Hf3TiBi2P2 in P3m1 was studied in rev-vdW-DF2, where its D(E) averaged from about 0.2 eV below to about 0.2 eV above EF equals 0.301 states/eV per atom.
Within HSE06, PbSi₃CGe₃ in Amm2 is found to have a D(E) averaged from about 0.2 eV below to about 0.2 eV above EF of 0.203 states/eV per atom.
SnGe2C5 in R3m was studied in PBEsol, where its D(E) averaged from about 0.2 eV below to about 0.2 eV above EF equals 0.103 states/eV per atom.
Within mBEEF, zirconium carbosulfide MAX phase (-3% (101̄0) biaxial strain) is found to have a D(E) averaged from about 0.2 eV below to about 0.2 eV above EF of 0.178 states/eV per atom.
WNi3Ga2 in P4/mmm was studied in TPSS, where its D(E) averaged from about 0.2 eV below to about 0.2 eV above EF equals 0.623 states/eV per atom.
Hf₄RhCd in P4/mmm (constrained to the Hf₄RhIn lattice) was studied in PBEsol, where its D(E) averaged from about 0.2 eV below to about 0.2 eV above EF equals 0.683 states/eV per atom, its ħω_p (directional average) equals 3.650 eV, its ħω_p,ab equals 4.152 eV, its unscreened plasma frequency along c equals 2.340 eV, its (ρλ)_avg over directions equals 15.49 10⁻¹⁶ Ω m² and its basal-plane ρλ equals 12.08 10⁻¹⁶ Ω m².
Within LDA, AgCuHgPbSe₄ in I4̄ is found to have a D(E) averaged from about 0.2 eV below to about 0.2 eV above EF of 0.271 states/eV per atom.
Within HISS, TaNiSi in F-43m (-2% biaxial strain in the (001) plane) is found to have a D(E) averaged from about 0.2 eV below to about 0.2 eV above EF of 0.435 states/eV per atom, a mean magnitude of the group velocity on the Fermi surface of 5.763 10⁵ m/s, an elastic strain energy of 11.11 meV per atom and a mean in-plane stress (negative in compression) of -6.652 GPa.
Within LDA (VWN), NbPtSi in P6₃mc is found to have a D(E) averaged from about 0.2 eV below to about 0.2 eV above EF of 0.730 states/eV per atom.
Sc₂AsTe in P6₃/mmc (-3% (0001) biaxial strain) was studied in WC, where its D(E) averaged from about 0.2 eV below to about 0.2 eV above EF equals 0.523 states/eV per atom.
ZrCuIn in P6₃mc was studied in HSE12s, where its D(E) averaged from about 0.2 eV below to about 0.2 eV above EF equals 0.243 states/eV per atom.
Within HSE06, MgSn₅ in P6̄m2 is found to have a D(E) averaged from about 0.2 eV below to about 0.2 eV above EF of 0.445 states/eV per atom.
Nb₃Co₂Cu in P3̄m1 (+1% strain applied along the [112̄0] axis) was studied in r2SCAN+rVV10, where its D(E) averaged from about 0.2 eV below to about 0.2 eV above EF equals 0.814 states/eV per atom, its elastic strain energy equals 0.906 meV per atom and its uniaxial normal stress (compression negative) equals 2.043 GPa.
PdNiGe in P4/nmm (-0.5% strain applied along the [001] axis) was studied in r2SCAN+rVV10, where its D(E) averaged from about 0.2 eV below to about 0.2 eV above EF equals 0.157 states/eV per atom, its elastic strain energy equals 0.218 meV per atom and its uniaxial normal stress (compression negative) equals -1.104 GPa.
Within HSE06, CuAgZnIn in F4̄3m is found to have a D(E) averaged from about 0.2 eV below to about 0.2 eV above EF of 0.161 states/eV per atom.
Within r2SCAN+SOC, HfMoB2 in Amm2 (on the lattice of TaMoB2) is found to have a D(E) averaged from about 0.2 eV below to about 0.2 eV above EF of 0.137 states/eV per atom.
Within LDA, Hf₄N in Cmmm is found to have a D(E) averaged from about 0.2 eV below to about 0.2 eV above EF of 0.522 states/eV per atom.
Within WC, TiTa₂Mo in Fm3̄m (constrained to the TiV₂Mo lattice) is found to have a D(E) averaged from about 0.2 eV below to about 0.2 eV above EF of 1.178 states/eV per atom and a mean magnitude of the group velocity on the Fermi surface of 5.556 10⁵ m/s.
Within TM, TiTaCu₂ in P6̄m2 (remark: doubtful: the cell isn't fully relaxed) is found to have a D(E) averaged from about 0.2 eV below to about 0.2 eV above EF of 1.024 states/eV per atom and a mean magnitude of the group velocity on the Fermi surface of 2.467 10⁵ m/s.
Within r²SCAN, Zr₃Mo₃N₄ in R32 is found to have a D(E) averaged from about 0.2 eV below to about 0.2 eV above EF of 0.496 states/eV per atom.
CV₂ in P3̄m1 (under uniaxial strain of +2.4% in the [112̄0] direction, other dimensions fixed) was studied in rVV10, where its D(E) averaged from about 0.2 eV below to about 0.2 eV above EF equals 0.546 states/eV per atom, its mean magnitude of the group velocity on the Fermi surface equals 2.064 10⁵ m/s, its elastic strain energy equals 7.848 meV per atom and its uniaxial normal stress (compression negative) equals 9.562 GPa.
Within PBEsol, YZnSi in I41md is found to have a D(E) averaged from about 0.2 eV below to about 0.2 eV above EF of 0.432 states/eV per atom, a Voigt–Reuss–Hill shear modulus of 67.96 GPa, a VRH-averaged elastic modulus E of 164.9 GPa, a C11 of 170.9 GPa, a C12 of 52.29 GPa and a C13 of 51.01 GPa.
Within MS-B86bl, BaIr₂Ni in R3̄m is found to have a D(E) averaged from about 0.2 eV below to about 0.2 eV above EF of 0.732 states/eV per atom and a mean magnitude of the group velocity on the Fermi surface of 1.212 10⁵ m/s.
Within r2SCAN+rVV10, D022 VNi₃ in I4/mmm (+0.75% (001) biaxial strain) is found to have a D(E) averaged from about 0.2 eV below to about 0.2 eV above EF of 0.607 states/eV per atom, a mean magnitude of the group velocity on the Fermi surface of 2.908 10⁵ m/s, an elastic strain energy of 1.166 meV per atom and a mean in-plane stress (negative in compression) of 2.415 GPa.
Within r²SCAN, LaAu₂Pb₂ in I4/mmm is found to have a D(E) averaged from about 0.2 eV below to about 0.2 eV above EF of 0.345 states/eV per atom.
Within SOGGA, Ru5Ge in P2/m (+2% uniaxial strain along [010], other dimensions held) is found to have a D(E) averaged from about 0.2 eV below to about 0.2 eV above EF of 1.065 states/eV per atom, an elastic strain energy of 6.746 meV per atom and a uniaxial normal stress (compression negative) of 8.124 GPa.
TaNb in Cmme was studied in AM05, where its D(E) averaged from about 0.2 eV below to about 0.2 eV above EF equals 1.424 states/eV per atom and its mean magnitude of the group velocity on the Fermi surface equals 4.464 10⁵ m/s.
Within HISS, AgSn2 in Fm-3m (on the lattice of CuSn2) (remark: doubtful) is found to have a D(E) averaged from about 0.2 eV below to about 0.2 eV above EF of 0.396 states/eV per atom and a mean magnitude of the group velocity on the Fermi surface of 12.71 10⁵ m/s.
TiAuZn₂ in Fm3̄m was studied in WC, where its D(E) averaged from about 0.2 eV below to about 0.2 eV above EF equals 0.769 states/eV per atom and its mean magnitude of the group velocity on the Fermi surface equals 2.671 10⁵ m/s.
PtCu₂Ga in P4/mmm was studied in r²SCAN, where its D(E) averaged from about 0.2 eV below to about 0.2 eV above EF equals 0.399 states/eV per atom and its mean magnitude of the group velocity on the Fermi surface equals 6.767 10⁵ m/s.
Within HSE06, ZrWN in P31m is found to have a D(E) averaged from about 0.2 eV below to about 0.2 eV above EF of 0.244 states/eV per atom.
HfTiZnIn in P4mm (+2.4% biaxial strain in (001), no Poisson relaxation) was studied in rev-vdW-DF2, where its D(E) averaged from about 0.2 eV below to about 0.2 eV above EF equals 1.087 states/eV per atom, its mean magnitude of the group velocity on the Fermi surface equals 2.308 10⁵ m/s, its elastic strain energy equals 15.69 meV per atom and its mean in-plane stress (negative in compression) equals 4.932 GPa.